| formula | symmetry | case | theory | on-current of the n-type transistor [μA/μm] |
|---|---|---|---|---|
| PbSn2O6 | #136 | carriers: electrons, level: amset-hse06, length: 40, thickness: 5, oxide: 1.5, gates: 1, supply: 1, off: -10 | DEVSIM, from AMSET on HSE06's bands | 969 |